Crystal; Space group; Case; Theory; Remark; EA [eV]; lab value
ordered In0.5Ga0.5Se; #31; two-dimensional crystal, thickness 1 layer; PBE+D3(BJ); -; 4.21; -
Ba2PtH6; Cmce; (110) surface, 8.2 Å film; PBEsol; -; 1.79; -
GeTiO3; #148; two-dimensional crystal, thickness 1 layer; rev-vdW-DF2; -; 4.07; -
ordered GaP0.4As0.6(0 1 0) surface; #8; 5.9 Å thick layer; revPBE; -; 4.68; -
rutile HfO2; P42/mnm; (001) surface, 9.6 Å film; HSE06; -; 1.75; HfO2 (phase not stated): electron affinity = 2.5 eV
In3AsSb2(11-20) surface; #156; 4.5 Å thick layer; revPBE; -; 3.32; -
SnGeS2Se2; #6; two-dimensional crystal, thickness 1 layer; HSE06@PBE; doubtful; 5.57; -
W2MoS5Se; #8; two-dimensional crystal, 2-layer slab; rev-vdW-DF2; doubtful; 4.35; -
scheelite-type zirconium orthosilicate(0 0 1) surface; -; 13.1 Å thick layer; PBE; -; 3.46; -
bismuth telluride iodide; -; Si_Bi in a sheet, in-plane strain εxx = εyy = +0.75%, 14.3% Si; PBE; doubtful; 4.89; -
ordered Mg0.5Zn0.5I2; #10; two-dimensional crystal, 2-layer slab; PBE+D3(BJ); -; 4.17; -
aluminum monoxycarbide(11-20) surface; #187; 5.1 Å thick layer; HSE06@PBE; -; 2.64; -
BiSb3Se3Te3; #8; two-dimensional crystal, thickness 1 layer; vdW-DF; doubtful; 4.65; -
ordered Mg0.25Zn0.75O(0 1 0) surface; #8; 4.9 Å thick layer; PBEsol; -; 3.96; -
ordered Na0.5Li0.5S(0 1 0) surface; #12; 6.9 Å thick layer; PBEsol; -; 3.67; -
ZrO2; P42/nmc; (100) surface, 10.8 Å film; RPBE; -; 2.11; ZrO2 (phase not stated): electron affinity = 2.4 eV